Relaxed structures from a DFT study of these cases:
- a 2-atom Nb cluster on Ta(110)
- a single Nb adatom on Ta(110)
- a 3-atom Nb cluster on Ta(110)
- a 4-atom Nb cluster on Ta(110)
- a 5-atom Nb cluster on Ta(110)
- a 6-atom Nb cluster on Ta(110)

They can include metastable forms and reference structures, such as a clean host or a free molecule. Learned potentials proposed many of the starting structures, and made any amorphous part.

A slab (NbTa96, net moment 1 μB), relaxed in r2SCAN+rVV10 with the first 48 atoms held:
97
Lattice="11.4114 -8.0691 0 7.6076 10.7588 0 0 0 25.5" pbc="T T F"
Ta 7.608 -5.379 2
Ta 10.46 -5.379 2
Ta 3.804 -2.69 2
Ta 6.657 -2.69 2
Ta 9.51 -2.69 2
Ta 12.362 -2.69 2
Ta 0 0 2
Ta 2.853 0 2
Ta 5.706 0 2
Ta 8.559 0 2
Ta 11.411 0 2
Ta 14.264 0 2
Ta 1.902 2.69 2
Ta 4.755 2.69 2
Ta 7.608 2.69 2
Ta 10.46 2.69 2
Ta 13.313 2.69 2
Ta 16.166 2.69 2
Ta 3.804 5.379 2
Ta 6.657 5.379 2
Ta 9.51 5.379 2
Ta 12.362 5.379 2
Ta 5.706 8.069 2
Ta 8.559 8.069 2
Ta 9.51 -6.724 4.329
Ta 5.706 -4.035 4.329
Ta 8.559 -4.035 4.329
Ta 11.411 -4.035 4.329
Ta 1.902 -1.345 4.329
Ta 4.755 -1.345 4.329
Ta 7.608 -1.345 4.329
Ta 10.46 -1.345 4.329
Ta 13.313 -1.345 4.329
Ta 0.951 1.345 4.329
Ta 3.804 1.345 4.329
Ta 6.657 1.345 4.329
Ta 9.51 1.345 4.329
Ta 12.362 1.345 4.329
Ta 15.215 1.345 4.329
Ta 2.853 4.035 4.329
Ta 5.706 4.035 4.329
Ta 8.559 4.035 4.329
Ta 11.411 4.035 4.329
Ta 14.264 4.035 4.329
Ta 4.755 6.724 4.329
Ta 7.608 6.724 4.329
Ta 10.46 6.724 4.329
Ta 6.657 9.414 4.329
Ta 7.61 -5.377 6.644
Ta 9.508 -2.692 6.644
Ta 12.362 -2.685 6.642
Ta 2.853 0 6.581
Ta 8.563 0.002 6.642
Ta 11.411 -0.001 6.638
Ta 14.267 -0.002 6.634
Ta 4.766 2.706 6.628
Ta 7.607 2.687 6.649
Ta 10.458 2.691 6.634
Ta 13.314 2.691 6.638
Ta 16.162 2.688 6.642
Ta 3.801 5.378 6.649
Ta 6.657 5.38 6.641
Ta 9.512 5.381 6.649
Ta 12.363 5.375 6.643
Ta 5.707 8.072 6.649
Ta 8.547 8.053 6.628
Ta 11.402 -8.061 6.655
Ta 10.46 -5.379 6.674
Ta 13.302 -5.373 6.655
Ta 3.815 -2.696 6.655
Ta 6.657 -2.69 6.674
Ta 5.716 -0.008 6.655
Ta 3.84 1.396 8.807
Ta 9.474 9.364 8.808
Ta 12.36 -6.723 8.948
Ta 8.559 -4.035 8.889
Ta 11.391 -3.986 8.899
Ta 14.215 -4.008 8.906
Ta 4.757 -1.346 8.948
Ta 7.66 -1.348 8.899
Ta 10.469 -1.333 8.872
Ta 13.326 -1.342 8.878
Ta 6.698 1.307 8.906
Ta 12.362 1.345 8.876
Ta 15.217 1.332 8.878
Ta 9.508 1.358 8.878
Ta 18.027 1.383 8.906
Ta 5.713 4.045 8.894
Ta 8.548 4.042 8.875
Ta 11.399 4.032 8.878
Ta 14.256 4.022 8.872
Ta 17.065 4.038 8.899
Ta 4.765 6.717 8.875
Ta 7.601 6.714 8.894
Ta 10.51 6.698 8.906
Ta 13.334 6.676 8.899
Nb 2.854 0.001 10.74

A slab (NbTa96, net moment 0.6 μB), relaxed in RPBE with the first 48 atoms held:
97
Lattice="11.5673 -8.1793 0 7.7115 10.9058 0 0 0 25.8483" pbc="T T F"
Ta 7.712 -5.453 2.027
Ta 10.603 -5.452 2.027
Ta 3.856 -2.727 2.027
Ta 6.748 -2.727 2.027
Ta 9.64 -2.727 2.027
Ta 12.531 -2.727 2.027
Ta 0 0 2.027
Ta 2.892 0 2.027
Ta 5.784 0 2.027
Ta 8.676 0 2.027
Ta 11.567 0 2.027
Ta 14.459 0 2.027
Ta 1.928 2.727 2.027
Ta 4.82 2.727 2.027
Ta 7.712 2.727 2.027
Ta 10.603 2.727 2.027
Ta 13.495 2.727 2.027
Ta 16.387 2.727 2.027
Ta 3.856 5.452 2.027
Ta 6.748 5.452 2.027
Ta 9.64 5.452 2.027
Ta 12.531 5.452 2.027
Ta 5.784 8.179 2.027
Ta 8.676 8.179 2.027
Ta 9.64 -6.816 4.388
Ta 5.784 -4.09 4.388
Ta 8.676 -4.09 4.388
Ta 11.567 -4.09 4.388
Ta 1.928 -1.363 4.388
Ta 4.82 -1.363 4.388
Ta 7.712 -1.363 4.388
Ta 10.603 -1.363 4.388
Ta 13.495 -1.363 4.388
Ta 0.964 1.363 4.388
Ta 3.856 1.363 4.388
Ta 6.748 1.363 4.388
Ta 9.64 1.363 4.388
Ta 12.531 1.363 4.388
Ta 15.423 1.363 4.388
Ta 2.892 4.09 4.388
Ta 5.784 4.09 4.388
Ta 8.676 4.09 4.388
Ta 11.567 4.09 4.388
Ta 14.459 4.09 4.388
Ta 4.82 6.816 4.388
Ta 7.712 6.816 4.388
Ta 10.603 6.816 4.388
Ta 6.748 9.542 4.388
Ta 11.559 -8.17 6.749
Ta 7.714 -5.45 6.736
Ta 13.483 -5.448 6.749
Ta 3.868 -2.732 6.749
Ta 9.637 -2.729 6.736
Ta 12.531 -2.722 6.734
Ta 15.42 -2.727 6.739
Ta 2.892 0 6.669
Ta 5.793 -0.009 6.749
Ta 8.68 0.001 6.734
Ta 11.567 0 6.73
Ta 14.461 -0.002 6.726
Ta 17.351 0.003 6.739
Ta 4.83 2.741 6.717
Ta 7.712 2.723 6.739
Ta 10.601 2.728 6.726
Ta 13.495 2.726 6.73
Ta 16.383 2.725 6.734
Ta 12.532 5.449 6.734
Ta 6.748 5.453 6.733
Ta 9.643 5.454 6.739
Ta 8.665 8.165 6.717
Ta 10.603 -5.452 6.764
Ta 6.748 -2.727 6.764
Ta 3.897 1.421 8.932
Ta 9.599 9.485 8.932
Ta 8.676 -4.09 9.002
Ta 14.411 -4.06 9.014
Ta 11.549 -4.047 9.008
Ta 7.758 -1.367 9.008
Ta 10.611 -1.352 8.982
Ta 13.507 -1.36 8.988
Ta 6.792 1.327 9.014
Ta 9.638 1.375 8.988
Ta 12.531 1.363 8.989
Ta 15.424 1.351 8.988
Ta 18.271 1.399 9.014
Ta 5.792 4.101 9.004
Ta 8.666 4.096 8.987
Ta 11.556 4.087 8.989
Ta 14.451 4.078 8.982
Ta 17.305 4.093 9.008
Ta 4.829 6.81 8.987
Ta 7.704 6.805 9.004
Ta 10.652 6.787 9.014
Ta 13.514 6.774 9.008
Ta 4.813 -1.358 9.067
Ta 0.971 1.358 9.067
Nb 2.892 0 10.857

A slab (NbTa96), relaxed in PBEsol with the first 48 atoms held:
97
Lattice="11.3674 -8.038 0 7.5783 10.7173 0 0 0 25.4016" pbc="T T F"
Ta 7.579 -5.358 1.992
Ta 10.42 -5.358 1.992
Ta 3.789 -2.68 1.992
Ta 6.631 -2.68 1.992
Ta 9.473 -2.68 1.992
Ta 12.314 -2.68 1.992
Ta 0 0 1.992
Ta 2.842 0 1.992
Ta 5.684 0 1.992
Ta 8.526 0 1.992
Ta 11.367 0 1.992
Ta 14.209 0 1.992
Ta 1.895 2.68 1.992
Ta 4.737 2.68 1.992
Ta 7.579 2.68 1.992
Ta 10.42 2.68 1.992
Ta 13.262 2.68 1.992
Ta 16.104 2.68 1.992
Ta 3.789 5.358 1.992
Ta 6.631 5.358 1.992
Ta 9.473 5.358 1.992
Ta 12.314 5.358 1.992
Ta 5.684 8.038 1.992
Ta 8.526 8.038 1.992
Ta 9.473 -6.698 4.312
Ta 5.684 -4.019 4.312
Ta 8.526 -4.019 4.312
Ta 11.367 -4.019 4.312
Ta 1.895 -1.34 4.312
Ta 4.737 -1.34 4.312
Ta 7.579 -1.34 4.312
Ta 10.42 -1.34 4.312
Ta 13.262 -1.34 4.312
Ta 0.947 1.34 4.312
Ta 3.789 1.34 4.312
Ta 6.631 1.34 4.312
Ta 9.473 1.34 4.312
Ta 12.314 1.34 4.312
Ta 15.156 1.34 4.312
Ta 2.842 4.019 4.312
Ta 5.684 4.019 4.312
Ta 8.526 4.019 4.312
Ta 11.367 4.019 4.312
Ta 14.209 4.019 4.312
Ta 4.737 6.698 4.312
Ta 7.579 6.698 4.312
Ta 10.42 6.698 4.312
Ta 6.631 9.378 4.312
Ta 2.842 0 6.541
Ta 11.357 -8.025 6.631
Ta 7.581 -5.355 6.618
Ta 10.421 -5.359 6.648
Ta 13.247 -5.352 6.631
Ta 3.805 -2.685 6.631
Ta 6.63 -2.679 6.648
Ta 9.47 -2.683 6.618
Ta 12.314 -2.673 6.614
Ta 15.153 -2.682 6.62
Ta 5.695 -0.013 6.631
Ta 8.531 0.001 6.614
Ta 11.367 0 6.613
Ta 14.211 -0.001 6.607
Ta 17.052 0.004 6.62
Ta 4.745 2.692 6.604
Ta 7.577 2.675 6.62
Ta 10.418 2.681 6.607
Ta 13.262 2.68 6.613
Ta 16.098 2.678 6.614
Ta 6.631 5.359 6.614
Ta 9.477 5.361 6.62
Ta 12.315 5.353 6.614
Ta 8.517 8.026 6.604
Ta 10.425 -1.332 8.834
Ta 13.273 -1.336 8.839
Ta 12.315 1.34 8.84
Ta 15.157 1.328 8.839
Ta 3.833 1.402 8.769
Ta 9.473 1.351 8.839
Ta 8.514 4.027 8.836
Ta 11.356 4.015 8.839
Ta 14.204 4.011 8.834
Ta 4.748 6.691 8.836
Ta 9.429 9.316 8.769
Ta 12.307 -6.693 8.913
Ta 8.526 -4.019 8.853
Ta 11.35 -3.972 8.858
Ta 14.16 -3.985 8.865
Ta 4.744 -1.345 8.913
Ta 7.629 -1.341 8.858
Ta 6.679 1.305 8.865
Ta 17.95 1.375 8.865
Ta 5.694 4.034 8.861
Ta 17.001 4.02 8.858
Ta 7.568 6.683 8.861
Ta 10.469 6.665 8.865
Ta 13.28 6.651 8.858
Nb 2.842 -0.001 10.626

A slab (Nb2Ta96), relaxed in r2SCAN+rVV10 with the first 48 atoms held:
98
Lattice="11.4114 -8.0691 0 7.6076 10.7588 0 0 0 25.5" pbc="T T F"
Ta 7.608 -5.379 2
Ta 10.46 -5.379 2
Ta 3.804 -2.69 2
Ta 6.657 -2.69 2
Ta 9.51 -2.69 2
Ta 12.362 -2.69 2
Ta 0 0 2
Ta 2.853 0 2
Ta 5.706 0 2
Ta 8.559 0 2
Ta 11.411 0 2
Ta 14.264 0 2
Ta 1.902 2.69 2
Ta 4.755 2.69 2
Ta 7.608 2.69 2
Ta 10.46 2.69 2
Ta 13.313 2.69 2
Ta 16.166 2.69 2
Ta 3.804 5.379 2
Ta 6.657 5.379 2
Ta 9.51 5.379 2
Ta 12.362 5.379 2
Ta 5.706 8.069 2
Ta 8.559 8.069 2
Ta 9.51 -6.724 4.329
Ta 5.706 -4.035 4.329
Ta 8.559 -4.035 4.329
Ta 11.411 -4.035 4.329
Ta 1.902 -1.345 4.329
Ta 4.755 -1.345 4.329
Ta 7.608 -1.345 4.329
Ta 10.46 -1.345 4.329
Ta 13.313 -1.345 4.329
Ta 0.951 1.345 4.329
Ta 3.804 1.345 4.329
Ta 6.657 1.345 4.329
Ta 9.51 1.345 4.329
Ta 12.362 1.345 4.329
Ta 15.215 1.345 4.329
Ta 2.853 4.035 4.329
Ta 5.706 4.035 4.329
Ta 8.559 4.035 4.329
Ta 11.411 4.035 4.329
Ta 14.264 4.035 4.329
Ta 4.755 6.724 4.329
Ta 7.608 6.724 4.329
Ta 10.46 6.724 4.329
Ta 6.657 9.414 4.329
Ta 13.318 -5.342 6.627
Ta 9.504 -2.69 6.648
Ta 12.361 -2.677 6.646
Ta 0 -0.001 6.616
Ta 2.853 0.001 6.616
Ta 5.711 -0.003 6.648
Ta 8.555 -0.001 6.642
Ta 11.414 0.002 6.634
Ta 14.27 0.001 6.638
Ta 4.76 2.705 6.633
Ta 7.602 2.689 6.638
Ta 10.458 2.688 6.634
Ta 13.317 2.691 6.642
Ta 16.161 2.693 6.648
Ta 3.802 5.379 6.643
Ta 6.659 5.38 6.643
Ta 9.511 5.367 6.647
Ta 12.368 5.38 6.648
Ta 8.554 8.032 6.627
Ta 5.7 8.054 6.633
Ta 7.614 -5.383 6.655
Ta 10.456 -5.369 6.678
Ta 6.651 -2.686 6.655
Ta 11.416 8.059 6.678
Ta 12.36 -6.648 8.889
Ta 5.726 -4.037 8.899
Ta 8.538 -4.032 8.899
Ta 14.228 -4.02 8.923
Ta 11.364 -3.948 8.91
Ta 7.615 -1.351 8.895
Ta 4.774 -1.326 8.924
Ta 10.463 -1.322 8.867
Ta 13.341 -1.339 8.882
Ta 6.691 1.333 8.902
Ta 12.366 1.337 8.881
Ta 3.816 1.367 8.864
Ta 9.506 1.353 8.881
Ta 15.18 1.357 8.902
Ta 5.701 4.045 8.891
Ta 8.531 4.028 8.882
Ta 11.409 4.011 8.867
Ta 14.257 4.041 8.895
Ta 17.099 4.016 8.924
Ta 10.508 6.637 8.91
Ta 4.76 6.714 8.891
Ta 7.644 6.711 8.923
Ta 9.513 9.337 8.889
Ta 6.645 9.392 8.864
Nb 2.599 0.282 10.918
Nb 7.862 10.476 10.918

A slab (Nb2Ta96), relaxed in RPBE with the first 48 atoms held:
98
Lattice="11.5673 -8.1793 0 7.7115 10.9058 0 0 0 25.8483" pbc="T T F"
Ta 7.712 -5.453 2.027
Ta 10.603 -5.452 2.027
Ta 3.856 -2.727 2.027
Ta 6.748 -2.727 2.027
Ta 9.64 -2.727 2.027
Ta 12.531 -2.727 2.027
Ta 0 0 2.027
Ta 2.892 0 2.027
Ta 5.784 0 2.027
Ta 8.676 0 2.027
Ta 11.567 0 2.027
Ta 14.459 0 2.027
Ta 1.928 2.727 2.027
Ta 4.82 2.727 2.027
Ta 7.712 2.727 2.027
Ta 10.603 2.727 2.027
Ta 13.495 2.727 2.027
Ta 16.387 2.727 2.027
Ta 3.856 5.452 2.027
Ta 6.748 5.452 2.027
Ta 9.64 5.452 2.027
Ta 12.531 5.452 2.027
Ta 5.784 8.179 2.027
Ta 8.676 8.179 2.027
Ta 9.64 -6.816 4.388
Ta 5.784 -4.09 4.388
Ta 8.676 -4.09 4.388
Ta 11.567 -4.09 4.388
Ta 1.928 -1.363 4.388
Ta 4.82 -1.363 4.388
Ta 7.712 -1.363 4.388
Ta 10.603 -1.363 4.388
Ta 13.495 -1.363 4.388
Ta 0.964 1.363 4.388
Ta 3.856 1.363 4.388
Ta 6.748 1.363 4.388
Ta 9.64 1.363 4.388
Ta 12.531 1.363 4.388
Ta 15.423 1.363 4.388
Ta 2.892 4.09 4.388
Ta 5.784 4.09 4.388
Ta 8.676 4.09 4.388
Ta 11.567 4.09 4.388
Ta 14.459 4.09 4.388
Ta 4.82 6.816 4.388
Ta 7.712 6.816 4.388
Ta 10.603 6.816 4.388
Ta 6.748 9.542 4.388
Ta 7.718 -5.456 6.746
Ta 13.496 -5.418 6.719
Ta 6.741 -2.723 6.746
Ta 9.634 -2.725 6.741
Ta 12.529 -2.715 6.738
Ta 15.42 -2.728 6.735
Ta 0.003 0.001 6.708
Ta 2.889 -0.001 6.708
Ta 5.786 -0.005 6.741
Ta 8.672 0 6.734
Ta 11.57 0.002 6.725
Ta 14.466 0.002 6.731
Ta 4.822 2.74 6.722
Ta 7.705 2.725 6.731
Ta 10.601 2.724 6.725
Ta 13.499 2.726 6.734
Ta 16.385 2.731 6.741
Ta 9.641 5.441 6.739
Ta 6.751 5.454 6.735
Ta 12.537 5.452 6.741
Ta 8.675 8.145 6.719
Ta 5.782 8.166 6.722
Ta 10.597 -5.444 6.77
Ta 11.574 8.17 6.769
Ta 12.537 -6.748 9.023
Ta 5.803 -4.085 9.008
Ta 8.656 -4.094 9.008
Ta 14.427 -4.074 9.031
Ta 11.523 -4.009 9.014
Ta 7.716 -1.367 8.999
Ta 13.515 -1.358 8.992
Ta 4.825 -1.343 9.042
Ta 10.607 -1.337 8.98
Ta 3.861 1.383 8.985
Ta 6.776 1.351 9.01
Ta 9.634 1.37 8.991
Ta 12.537 1.356 8.991
Ta 15.394 1.375 9.01
Ta 5.781 4.1 8.995
Ta 8.655 4.085 8.992
Ta 11.563 4.063 8.98
Ta 14.454 4.093 8.999
Ta 17.345 4.07 9.042
Ta 10.647 6.736 9.013
Ta 4.822 6.806 8.995
Ta 7.744 6.8 9.031
Ta 6.741 9.522 8.985
Ta 9.634 9.475 9.022
Nb 2.636 0.265 11.075
Nb 7.967 10.639 11.075

A slab (Nb2Ta96), relaxed in PBEsol with the first 48 atoms held:
98
Lattice="11.3674 -8.038 0 7.5783 10.7173 0 0 0 25.4016" pbc="T T F"
Ta 7.579 -5.358 1.992
Ta 10.42 -5.358 1.992
Ta 3.789 -2.68 1.992
Ta 6.631 -2.68 1.992
Ta 9.473 -2.68 1.992
Ta 12.314 -2.68 1.992
Ta 0 0 1.992
Ta 2.842 0 1.992
Ta 5.684 0 1.992
Ta 8.526 0 1.992
Ta 11.367 0 1.992
Ta 14.209 0 1.992
Ta 1.895 2.68 1.992
Ta 4.737 2.68 1.992
Ta 7.579 2.68 1.992
Ta 10.42 2.68 1.992
Ta 13.262 2.68 1.992
Ta 16.104 2.68 1.992
Ta 3.789 5.358 1.992
Ta 6.631 5.358 1.992
Ta 9.473 5.358 1.992
Ta 12.314 5.358 1.992
Ta 5.684 8.038 1.992
Ta 8.526 8.038 1.992
Ta 9.473 -6.698 4.312
Ta 5.684 -4.019 4.312
Ta 8.526 -4.019 4.312
Ta 11.367 -4.019 4.312
Ta 1.895 -1.34 4.312
Ta 4.737 -1.34 4.312
Ta 7.579 -1.34 4.312
Ta 10.42 -1.34 4.312
Ta 13.262 -1.34 4.312
Ta 0.947 1.34 4.312
Ta 3.789 1.34 4.312
Ta 6.631 1.34 4.312
Ta 9.473 1.34 4.312
Ta 12.314 1.34 4.312
Ta 15.156 1.34 4.312
Ta 2.842 4.019 4.312
Ta 5.684 4.019 4.312
Ta 8.526 4.019 4.312
Ta 11.367 4.019 4.312
Ta 14.209 4.019 4.312
Ta 4.737 6.698 4.312
Ta 7.579 6.698 4.312
Ta 10.42 6.698 4.312
Ta 6.631 9.378 4.312
Ta 7.586 -5.361 6.629
Ta 10.412 -5.348 6.649
Ta 13.261 -5.323 6.601
Ta 6.623 -2.677 6.629
Ta 9.466 -2.677 6.621
Ta 12.312 -2.668 6.619
Ta 15.154 -2.68 6.614
Ta 0.002 0.002 6.589
Ta 2.841 -0.002 6.589
Ta 5.686 -0.008 6.622
Ta 8.522 0 6.616
Ta 11.369 0.002 6.608
Ta 14.216 0.003 6.612
Ta 4.736 2.691 6.607
Ta 7.572 2.676 6.612
Ta 10.418 2.677 6.608
Ta 13.265 2.68 6.616
Ta 16.101 2.688 6.622
Ta 9.476 5.347 6.619
Ta 6.634 5.36 6.614
Ta 12.321 5.357 6.621
Ta 5.684 8.027 6.607
Ta 8.527 8.003 6.601
Ta 11.375 8.028 6.649
Ta 10.421 -1.319 8.831
Ta 13.282 -1.335 8.84
Ta 9.467 1.346 8.841
Ta 12.32 1.334 8.841
Ta 3.798 1.362 8.831
Ta 5.684 4.032 8.845
Ta 8.506 4.014 8.84
Ta 11.366 3.998 8.831
Ta 4.736 6.686 8.845
Ta 6.622 9.355 8.831
Ta 12.32 -6.625 8.854
Ta 5.702 -4.021 8.859
Ta 8.507 -4.017 8.859
Ta 14.183 -3.999 8.879
Ta 11.322 -3.935 8.864
Ta 4.744 -1.328 8.892
Ta 7.58 -1.344 8.85
Ta 6.659 1.326 8.859
Ta 15.128 1.354 8.858
Ta 14.208 4.024 8.85
Ta 17.044 4.007 8.892
Ta 10.465 6.614 8.864
Ta 7.605 6.678 8.88
Ta 9.467 9.304 8.853
Nb 2.598 0.242 10.869
Nb 7.823 10.474 10.869

A slab (Nb3Ta96), relaxed in r2SCAN+rVV10 with the first 48 atoms held:
99
Lattice="11.4114 -8.0691 0 7.6076 10.7588 0 0 0 25.5" pbc="T T F"
Ta 7.608 -5.379 2
Ta 10.46 -5.379 2
Ta 3.804 -2.69 2
Ta 6.657 -2.69 2
Ta 9.51 -2.69 2
Ta 12.362 -2.69 2
Ta 0 0 2
Ta 2.853 0 2
Ta 5.706 0 2
Ta 8.559 0 2
Ta 11.411 0 2
Ta 14.264 0 2
Ta 1.902 2.69 2
Ta 4.755 2.69 2
Ta 7.608 2.69 2
Ta 10.46 2.69 2
Ta 13.313 2.69 2
Ta 16.166 2.69 2
Ta 3.804 5.379 2
Ta 6.657 5.379 2
Ta 9.51 5.379 2
Ta 12.362 5.379 2
Ta 5.706 8.069 2
Ta 8.559 8.069 2
Ta 9.51 -6.724 4.329
Ta 5.706 -4.035 4.329
Ta 8.559 -4.035 4.329
Ta 11.411 -4.035 4.329
Ta 1.902 -1.345 4.329
Ta 4.755 -1.345 4.329
Ta 7.608 -1.345 4.329
Ta 10.46 -1.345 4.329
Ta 13.313 -1.345 4.329
Ta 0.951 1.345 4.329
Ta 3.804 1.345 4.329
Ta 6.657 1.345 4.329
Ta 9.51 1.345 4.329
Ta 12.362 1.345 4.329
Ta 15.215 1.345 4.329
Ta 2.853 4.035 4.329
Ta 5.706 4.035 4.329
Ta 8.559 4.035 4.329
Ta 11.411 4.035 4.329
Ta 14.264 4.035 4.329
Ta 4.755 6.724 4.329
Ta 7.608 6.724 4.329
Ta 10.46 6.724 4.329
Ta 6.657 9.414 4.329
Ta 6.644 -2.698 6.595
Ta 9.533 -2.706 6.593
Ta 0.002 0 6.648
Ta 8.563 0.015 6.595
Ta 11.439 0.003 6.643
Ta 14.268 -0.001 6.643
Ta 17.115 0.001 6.627
Ta 10.468 2.695 6.641
Ta 13.315 2.689 6.644
Ta 16.168 2.687 6.643
Ta 3.804 5.378 6.648
Ta 6.658 5.383 6.636
Ta 12.361 5.371 6.642
Ta 15.222 5.352 6.644
Ta 8.556 8.067 6.636
Ta 10.468 -5.395 6.667
Ta 13.303 -5.372 6.668
Ta 3.796 -2.671 6.653
Ta 12.379 -2.691 6.667
Ta 2.848 -0.001 6.667
Ta 5.674 0.023 6.651
Ta 4.754 2.695 6.667
Ta 7.588 2.691 6.654
Ta 9.512 5.377 6.651
Ta 7.619 -1.349 8.792
Ta 8.533 -4.084 8.917
Ta 11.434 -4.052 8.936
Ta 13.378 -1.367 8.917
Ta 4.714 -1.321 8.931
Ta 10.502 -1.306 8.918
Ta 16.176 -1.322 8.875
Ta 0.963 1.325 8.915
Ta 12.409 1.343 8.923
Ta 15.21 1.349 8.893
Ta 18.05 1.327 8.875
Ta 3.762 1.375 8.924
Ta 6.62 1.375 8.931
Ta 9.527 1.384 8.874
Ta 2.875 4.03 8.915
Ta 8.522 4.047 8.901
Ta 11.41 4.034 8.896
Ta 14.281 3.99 8.922
Ta 17.159 3.982 8.917
Ta 5.706 4.074 8.898
Ta 7.627 6.71 8.885
Ta 13.284 6.694 8.875
Ta 10.438 6.754 8.901
Ta 9.472 9.4 8.898
Nb 6.826 -2.659 10.863
Nb 8.612 -0.176 10.865
Nb 9.492 -2.686 10.998

A slab (Nb3Ta96), relaxed in RPBE with the first 48 atoms held:
99
Lattice="11.5673 -8.1793 0 7.7115 10.9058 0 0 0 25.8483" pbc="T T F"
Ta 7.712 -5.453 2.027
Ta 10.603 -5.452 2.027
Ta 3.856 -2.727 2.027
Ta 6.748 -2.727 2.027
Ta 9.64 -2.727 2.027
Ta 12.531 -2.727 2.027
Ta 0 0 2.027
Ta 2.892 0 2.027
Ta 5.784 0 2.027
Ta 8.676 0 2.027
Ta 11.567 0 2.027
Ta 14.459 0 2.027
Ta 1.928 2.727 2.027
Ta 4.82 2.727 2.027
Ta 7.712 2.727 2.027
Ta 10.603 2.727 2.027
Ta 13.495 2.727 2.027
Ta 16.387 2.727 2.027
Ta 3.856 5.452 2.027
Ta 6.748 5.452 2.027
Ta 9.64 5.452 2.027
Ta 12.531 5.452 2.027
Ta 5.784 8.179 2.027
Ta 8.676 8.179 2.027
Ta 9.64 -6.816 4.388
Ta 5.784 -4.09 4.388
Ta 8.676 -4.09 4.388
Ta 11.567 -4.09 4.388
Ta 1.928 -1.363 4.388
Ta 4.82 -1.363 4.388
Ta 7.712 -1.363 4.388
Ta 10.603 -1.363 4.388
Ta 13.495 -1.363 4.388
Ta 0.964 1.363 4.388
Ta 3.856 1.363 4.388
Ta 6.748 1.363 4.388
Ta 9.64 1.363 4.388
Ta 12.531 1.363 4.388
Ta 15.423 1.363 4.388
Ta 2.892 4.09 4.388
Ta 5.784 4.09 4.388
Ta 8.676 4.09 4.388
Ta 11.567 4.09 4.388
Ta 14.459 4.09 4.388
Ta 4.82 6.816 4.388
Ta 7.712 6.816 4.388
Ta 10.603 6.816 4.388
Ta 6.748 9.542 4.388
Ta 3.85 -2.709 6.744
Ta 6.737 -2.736 6.685
Ta 9.659 -2.74 6.687
Ta 0.002 0.001 6.74
Ta 5.756 0.02 6.748
Ta 8.682 0.014 6.686
Ta 11.593 0.004 6.732
Ta 14.462 -0.002 6.735
Ta 17.349 0.001 6.718
Ta 7.694 2.726 6.744
Ta 10.611 2.731 6.729
Ta 13.497 2.725 6.735
Ta 16.39 2.725 6.734
Ta 12.53 5.444 6.73
Ta 15.429 5.428 6.733
Ta 3.855 5.451 6.74
Ta 6.749 5.455 6.729
Ta 9.642 5.451 6.742
Ta 8.675 8.177 6.729
Ta 10.608 -5.465 6.759
Ta 13.484 -5.445 6.759
Ta 12.543 -2.726 6.76
Ta 2.889 -0.001 6.758
Ta 4.82 2.73 6.757
Ta 7.721 -1.367 8.928
Ta 8.645 -4.128 9.048
Ta 4.784 -1.351 9.046
Ta 13.555 -1.387 9.023
Ta 10.632 -1.324 9.049
Ta 16.398 -1.341 8.984
Ta 18.298 1.345 8.984
Ta 0.977 1.35 9.022
Ta 3.825 1.385 9.029
Ta 6.723 1.392 9.046
Ta 9.655 1.391 8.998
Ta 12.576 1.36 9.028
Ta 15.42 1.366 9.001
Ta 14.476 4.047 9.027
Ta 17.393 4.042 9.023
Ta 2.908 4.082 9.022
Ta 5.784 4.123 9.005
Ta 8.641 4.099 9.009
Ta 11.567 4.087 8.999
Ta 7.731 6.803 8.994
Ta 10.586 6.844 9.008
Ta 13.476 6.791 8.998
Ta 9.607 9.53 9.005
Ta 11.581 -4.102 9.053
Nb 6.928 -2.691 11.023
Nb 8.731 -0.19 11.025
Nb 9.608 -2.715 11.154
